DFT results

BiSbTe3 (space group Cm)
functional: LDA
remark: doubtful: it includes the strain energy of another functional's geometry
E_form: -0.11 eV per atom